DFT results

With PET-OMAD-S (machine-learned potential), we obtain for a Pt2AuAg8(001) slab (space group C2/m, no. 12) (film 6.1 angstroms in thickness) a surface energy per unit area of 1.57 J/m2.

Calculations on a thin (0001)-oriented layer of NbNi3 (thickness ≈ 13 Å) with GGA-PBEsol yield a near-Fermi-level density of states (DOS, window half-width ≈ 0.2 eV) of 0.503 states/eV per atom.

Calculations on a neutral H interstitial in ScVCr2O6 (space group R3) (40-atom cell) with HISS yield a calculated HOMO-LUMO gap of 1.124 eV, a total spin magnetic moment of the cell of 15 Bohr magnetons and a largest atomic spin magnetic moment of 2.596 Bohr magnetons.

With GGA-PBEsol, we obtain for a neutral In-on-Fe antisite defect (In(Fe)) in FeNi2InC (space group P4/mmm, no. 123) (vs. pure elements, 30 atoms/cell) (remark: not the ground state) a formation energy of 3.77 eV.

Calculations on a neutral Si interstitial (Si(i)) in Zr2Pt3PdSi4 (space group P-4m2, no. 115) (vs. pure elements, 40 atoms/cell) with PET-MAD-S 1.6 (machine-learned potential) yield a formation energy of 3.25 eV.

Calculations on Pd5Ag2Te (space group I4mm, no. 107) with r²SCAN+D3(BJ)-ATM+SOC yield a near-Fermi-level density of states (DOS, window half-width ≈ 0.4 eV) of 0.426 states/eV per atom.

With SCAN, we obtain for an ilmenite-type MgGeO3(10-11) slab (film 12.3 angstroms in thickness) a conduction band minimum below the vacuum level of 3.12 eV.

Calculations on a Sc4Co2Au(0001) slab (space group R-3m, no. 166) (film 7.1 angstroms in thickness) with r²SCAN+rVV10 yield a surface energy per unit area of 1.42 J/m2.

With HSE, we obtain for a thin (100)-oriented layer of YHfSb (slab thickness of about 8 Å, indexed in the ordered cell, Y atoms nearest the surface replaced with Lu) a calculated energy band gap of 0.00 eV.

Calculations on MnFe3Al2B4 (space group Cm, no. 8) with SevenNet-l3i5 (machine-learned potential) yield a formation energy of -0.46 eV/atom.

With HSE, we obtain for the (110) surface of Mg3Y2 (space group P4/mmm) (10.5 Å film) (remark: doubtful: it includes the strain energy of another functional's geometry) a surface energy per unit area of 0.94 J/m2.

Calculations on RuPtAgAl (space group F-43m, no. 216) with r²SCAN yield a near-Fermi-level density of states (DOS, window half-width ≈ 0.4 eV) of 0.830 states/eV per atom.

Calculations on substitutional Li on the Zn site (Li(Zn)) in Ca3ZnMnO6 (space group R-3c, no. 167) (site fraction 1/4) with GGA-PBEsol (remark: not the ground state) yield a calculated largest eigenvalue gap in the neighborhood of the Fermi level of 1.373 eV and a calculated HOMO-LUMO gap of 0.000 eV.

Calculations on a neutral As monovacancy (V(As)) (site 1 of 4) in ordered InP0.5As0.5 (space group P3m1, no. 156) (48-site supercell) with r²SCAN (remark: doubtful: the moment doesn't fit the electron count, so bands are partly filled on this k-mesh) yield a total spin magnetic moment of the cell of 0.876 Bohr magnetons and a largest atomic spin magnetic moment of 0.082 Bohr magnetons.

With r²SCAN, we obtain for Rb2GeClI2Br (space group Immm, no. 71) a Θ_D (elastic) of 143.4 K.

Calculations on a ZrPdAg(110) slab (space group I4mm, no. 107) (film 9.8 angstroms in thickness) with HSE yield an electron work function of 4.17 eV.

Calculations on SrRh2As2 (space group P2_1/c, no. 14) with HSE12s yield a calculated energy band gap of 0.00 eV.

Calculations on Y3Pd2Cd4 (space group C2/m, no. 12) with LDA yield a near-Fermi-level density of states (DOS, window half-width ≈ 0.4 eV) of 0.498 states/eV per atom.

With r²SCAN+SOC, we obtain for a LaHfRh2(110) slab (space group P4/mmm, no. 123) (film 6.9 angstroms in thickness) a near-Fermi-level density of states (DOS, window half-width ≈ 0.2 eV) of 0.695 states/eV per atom.

With PET-MAD-S 1.6 (machine-learned potential), we obtain for Na2AgCl3 (space group Immm, no. 71) a compression modulus of 35 GPa.

With GGA-PBEsol, we obtain for a Ta4PtNi(101) slab (space group P4/mcc, no. 124) (film 7.8 angstroms in thickness) an electron work function of 4.45 eV.

With HSE12s, we obtain for a SrLa2(10-10) slab (space group P-3m1, no. 164) (film 16.4 angstroms in thickness) a calculated energy band gap of 0.00 eV.

With r²SCAN+rVV10, we obtain for substitutional Ag on the Li site (Ag(Li)) (site 2 of 2) in hexagonal LiO (site fraction 1/16) a substitution energy E_sub of 6.11 eV.

With r²SCAN, we obtain for ordered YSc3Al0.5Ga0.5N5 (space group C2, no. 5) a formation energy of -1.78 eV/atom.